Computed values

With r2SCAN, we obtain for the (100) facet of cubic Ag1 Cu4 Tb1 [F4̄3m] (Ag termination above 2 Cu) an E_vac − EF of 4.26 eV.

With r²SCAN with HSE06 band edges, we obtain for W on Sb's site in Ba2NdSbO6 [R-3] (remark: further charges may be stable) an emission FWHM at 300 K for hole capture in charge state 0 of 0.67 eV.

Calculations on the (101̄) facet of monoclinic Ag2 C1 O3 [P2₁/m] (2 O termination above C) with r2SCAN yield a surface energy σ of 0.19 J m⁻².

Calculations on the (100) surface of Ba6ZrS8 [Fm-3m] (ending in Ba2ZrS4 over S, from the bulk band edges) with r²SCAN+rVV10 yield an E_vac − E_VBM of 4.99 eV.